DFT results

Compound	Case	Method	Remark	Formation energy of the most stable site plus percolation barrier for migration, charge +2 [eV]
low-density a-InGaZnO4 containing one V_O, ρ = 5.24 g cm⁻³	168-atom model no. 3, EF = E_CBM, chemical potential from ½O2	HSE06 (relaxed in HSE06)	a learned potential made the glass; not checked against measurements; corrected for the glass's own relaxation	3.79